Calculated properties

1. Sr3CaCu2Sb2 [#115]: DFT (PBEsol) enthalpy of formation -0.5 eV per atom
2. InAl8 [I4/mmm], (001) surface, 4.0 Å film: DFT (PBEsol) computed band gap 0.0 eV
3. Sc8C5 [#12], neutral Sc vacancy defect (site 3 of 3), Sc-rich limit, 26-atom supercell: PET-OMat-S (machine-learned potential) energy of formation 4.0 eV
4. LiCu2TaSe4 [#111], W dopant on a Ta site, on 1 of 4 sublattice sites: MS1 (remark: doubtful: it includes the strain energy of another functional's geometry) energy of substitution 2.5 eV
5. Co4Ni3Ag [#10], neutral Ag vacancy defect, 32-atom supercell: r2SCAN meta-GGA average displacement of first-nearest-neighbor atoms away from the defect site -0.066 Å, maximum host-atom displacement Δr_max 0.181 Å
6. Zn2ZrGe2 (001) surface [#63], film thickness 3.8 Å: PET-OMAD-S (machine-learned potential) surface energy 1.3 J/m2
7. YCuSnS3 [#40]: r2SCAN meta-GGA strong-absorption edge at α = 10 × 10⁴ cm⁻¹ 2.648 eV, reflectance R at λ = 589 nm 29.76 %, n at 589 nm 3.400, extinction coefficient κ (λ = 589 nm) 0.046, n at 193 nm 1.874, extinction coefficient κ (λ = 193 nm) 2.008
8. CaCu2Al [#166], neutral Cu interstitial, 32-atom supercell: HSE06 hybrid DFT density of states within about 0.4 eV of the Fermi energy 0.347 states/eV per atom
9. Nb8V2Mo [#12]: HSEsol density of states within about 0.4 eV of the Fermi energy 1.034 states/eV per atom
10. Ba4Cu3O6Se [#229], neutral O interstitial, 28-atom supercell: DFT (PBEsol) density of states within about 0.4 eV of the Fermi energy 0.160 states/eV per atom
11. Y6Rh5Ga [#12]: HISS density of states within about 0.4 eV of the Fermi energy 0.408 states/eV per atom
12. In2Al2GaP3S3 [#25]: PET-MAD-S 1.6 (machine-learned potential) aggregate shear-wave velocity VS 2.736 km/s, Debye characteristic temperature from elastic data 317.9 K
13. RuZn6 [Fm-3m]: r2SCAN+SOC density of states within about 0.4 eV of the Fermi energy 0.338 states/eV per atom
14. RhNi3 (111) surface [#221], film thickness 6.2 Å: HSEsol (remark: doubtful: it includes the strain energy of another functional's geometry) surface energy 1.5 J/m2
15. Pd5Cu2Sb (100) surface [#139], film thickness 6.1 Å: HSE06 hybrid DFT computed band gap 0.0 eV
16. Sr5Ga5Bi [P-6m2], neutral Sr vacancy (5-fold site), 33-atom cell, from the pure elements: SG4 (remark: doubtful: it includes the strain energy of another functional's geometry) energy of formation 1.7 eV